First-principles data

formula, case, method, remark, result
gas-phase reaction SiCpCl3 → SiCpCl2 + Cl, -, a collision-limit estimate on r2SCAN-D4//PBE0-D3(BJ), not checked against measurements, log10 of an upper bound on the high-pressure rate constant in s⁻¹ (200 °C) -32.3; log10 of an upper bound on the high-pressure rate constant in s⁻¹ (300 °C) -23.6; log10 of an upper bound on the high-pressure rate constant in s⁻¹ (400 °C) -17.6
non-crystalline In-Ga oxide of metal composition In:Ga = 1:5, "Ga atom (bonded to 4 O; 3.11 Å from the defect) at interstitial H (charge -1; as H on metal; nearest metals Ga at 1.7 Å, In at 2.0 Å, Ga at 3.1 Å, Ga at 3.2 Å and Ga at 3.2 Å)", DFT (r2SCAN), "not checked against measurements; a learned potential made the glass; usually not the lowest form at this charge; includes a lasting rearrangement of the glass; without the cell's charged background, about 0.2 eV higher per unit of positive charge; with the core hole its sign may differ", initial-state Ga 1s binding-energy shift (relative to its element's mean in the defect-free film) -0.12 eV; initial-state Ga 1s binding-energy shift (relative to the same atom without the defect) 0.00 eV